Calculated properties

formula & system & theory & remark & electromechanical coupling kt² [%] \\
\hline
wurtzite AlN with Sc on 8.33% of the cation sites & (0001) film at +2% biaxial strain, one quasi-random Al44Sc4N48 cell & DFT (LDA) & the same calculation in r2SCAN+rVV10 missed its lab check & 19.1 \\
wurtzite Al0.67Sc0.33N with Y on 8.33% of the cation sites & (0001) film at +3% biaxial strain, one quasi-random Al28Sc16Y4N48 cell & DFT (PBEsol) & the same calculation in r2SCAN+rVV10 missed its lab check; functionals disagree widely & 49.0 \\
wurtzite-type GaN with gadolinium substituted on 16.7% of the cation sites & (0001) film at 0% biaxial strain, one quasi-random Ga40Gd8N48 cell & DFT (r2SCAN) & not checked against measurements & 3.8 \\
wurtzite GaN with La on 33.3% of the cation sites & stress-free, one quasi-random Ga32La16N48 cell & DFT (LDA) & not checked against measurements & 3.3 \\